Calculated properties

Task: estimate the PBEsol on HSE06 geometries result for the Co_Al defect in alpha-Al₂O₃ [R3̄c] (charge -2, spin 1, about C3 symmetry, nucleus: Al with 6 O at 1.90 to 1.93 Å, 2.6 Å from the atom with the most spin).
Answer: ²⁷Al quadrupolar coupling constant 0.97 MHz and Voronoi spin population of the atom -0.003 electrons